DFT results

Crystal & System & Theory & Remark & Smallest-magnitude principal component of A(²⁷Al) [MHz] & Principal ²⁷Al hyperfine coupling of second-largest magnitude [MHz] & Largest-magnitude principal value of the ²⁷Al hyperfine tensor [MHz] \\
\hline
aluminum nitride & N-site C complexed with Al-site Mg, charge -1, spin 1/2, about C3v symmetry, nucleus: Al with 4 N at 1.88 to 1.90 Å, 4.25 Å from the atom with the most spin, mean of 6 alike & HSE06 & the isotropic part lacks core polarization & 0.16 & 0.53 & 1.60 \\